DFT results

crystal & symmetry & case & functional & energy relative to the unstrained cell [meV/atom] & mean in-plane stress, positive in tension [GPa] \\
\hline
WRu$_3$O$_8$ & No. 10 & biaxially strained by +4.5% in the (001) plane & PBEsol & 32.32 & 11.36 \\
Cd2Zn3S5 & R3m & -1% biaxial strain in the (11-20) plane & PET-OMat-S+D3(BJ) (machine-learned potential) & 1.547 & -1.116 \\